amorphous InGaZnO4 with a low mass density of 5.53 g cm⁻³, O atom (bonded to 2 In and 2 Zn at 1.91 to 2.25 Å), no defects, quench #1 by LAK on r²SCAN geometries (remark: such values missed their lab check; a learned potential made the glass; the sign means little, as η is near 1) → ¹⁷O quadrupolar coupling constant C_Q -1.77 MHz
amorphous HfO2 surface with an OH density of 6.7 nm⁻², reaction O-H* + Hf(NMe2)4 → O-Hf(NMe2)3* + HNMe2 (Hf(NMe2)4 = tetrakis(dimethylamido)hafnium) at a full inhibitor layer of iodoethane (bound by EtI → C2H5* + I*; 1.7 per nm²), less one molecule per cell,, in-plane cell area 1.19 nm² by r²SCAN+rVV10 (remark: one patch of a glass that a learned potential made; other bonds change too) → q_B(reacting O, TS) from Bader charge analysis -1.39 e, q_B(reacting H, TS) from Bader charge analysis 0.60 e, q_B(reacting Hf, TS) from Bader charge analysis 2.46 e, q_B(reacting N, TS) from Bader charge analysis -1.27 e
Ga-substituted wurtzite Al0.67Sc0.33N (16.7% cation-site substitution), (0001) film, equibiaxial strain +2%, one SQS realization (Al24Sc16Ga8N48), single polarization domain by r²SCAN (remark: not checked against measurements) → stiffness coefficient C11 287 GPa, stiffness coefficient C12 132 GPa, stiffness coefficient C13 123 GPa, stiffness coefficient C33 177 GPa, stiffness coefficient C44 109 GPa
CaSi2 (space group R-3m), Si vacancy by RPBE (remark: the same calculation in r2SCAN missed its lab check on diffusion in compounds) → in-plane migration energy E_m (⊥ c) 0.25 eV, activation energy for diffusion in the basal plane (formation + migration), stoichiometric crystal at 300 °C 1.07 eV
the aqueous cleavage of the B-N bond of B(OH)2-NHSiH3 (a cluster model of SiBN) by F⁻, 3 further explicit waters, etchant at 1 mol/L, associative path by DLPNO-CCSD(T)/CBS//B3LYP-D4 plus ωB97M-V/SMD solvation (remark: this method missed its lab check) → G_rel of the reactant complex (RC) at 25 °C, with the infinitely separated reactants set to zero 22.6 kJ mol⁻¹, G(TS1) − G(separated reactants) for B–F formation at 25 °C 65.6 kJ mol⁻¹, Gibbs free energy of the first intermediate (adduct) relative to the separated reactants at 25 °C 44.3 kJ mol⁻¹, relative Gibbs energy of the adduct INT2 (25 °C, separated reactants as zero) 72.1 kJ mol⁻¹, free energy of the H-transfer transition state TS3 relative to the isolated reactants at 25 °C 79.1 kJ mol⁻¹, Gibbs free energy of the third intermediate (adduct) relative to the separated reactants at 25 °C 70.1 kJ mol⁻¹
free pair of neutral sulfur and mercury atoms, classical trajectories on the repulsive branch of the lowest potential curve found, at the stated c.m. energy by scalar-relativistic r²SCAN (remark: not checked against measurements) → transport cross section at 100 eV 4.20 Å², transport cross section at 300 eV 2.64 Å², transport cross section at 1000 eV 1.44 Å², transport cross section at 3000 eV 0.733 Å²
ordered InAs0.25P0.75 (space group P-43m), tin-for-phosphorus substitution (Sn_P), alloy with ordered site occupancies by DD-RSH-CAM (remark: this method missed its lab check) → (0/+1) defect level above the top of the valence band 0.26 eV, (0/+1) defect level below the bottom of the conduction band 0.92 eV, (-1/0) defect level above the top of the valence band 0.54 eV, (-1/0) defect level below the bottom of the conduction band 0.64 eV
the gas-phase reaction TeH(OSiMe3) → Te + SiMe3(OH) by ωB97M(2)//PBE0-D3(BJ) (remark: not checked against measurements; spin-orbit coupling is treated only roughly) → reaction enthalpy at 298 K 48.3 kJ mol⁻¹
gas-phase reaction SiHCl3 + NH3 → SiCl3(NH2) + H2 by ωB97M(2)//PBE0-D3(BJ) → reaction enthalpy at 298 K -58.8 kJ mol⁻¹
gas-phase ligand-exchange reaction MoO2F2 + Al(CH3)2Cl → MoO2ClF + Al(CH3)2F by collision-limit rate theory on PBE0-D3(BJ)//ωB97X-D3(BJ) (remark: not checked against measurements; no saddle was found, and the real rate may be far lower) → upper bound on log10(k_∞/cm³ molecule⁻¹ s⁻¹) at 100 °C -9.5, upper bound on log10(k_∞/cm³ molecule⁻¹ s⁻¹) at 200 °C -9.5, upper bound on log10(k_∞/cm³ molecule⁻¹ s⁻¹) at 300 °C -9.5, upper bound on log10(k_∞/cm³ molecule⁻¹ s⁻¹) at 400 °C -9.4
free pair of neutral lanthanum and lutetium atoms, classical trajectories on the repulsive branch of the lowest potential curve found, at the stated c.m. energy by scalar-relativistic Hartree-Fock (remark: not checked against measurements) → transport cross section at 100 eV 5.86 Å², transport cross section at 300 eV 3.73 Å², transport cross section at 1000 eV 2.11 Å², transport cross section at 3000 eV 1.19 Å²
CsCl-type ruthenium aluminide, gold-for-aluminum substitution (Au_Al) by r²SCAN (remark: not checked against measurements) → one third of the trace of the isotropic elastic dipole tensor, Tr(P)/3 (positive if the defect expands the lattice) 6.9 eV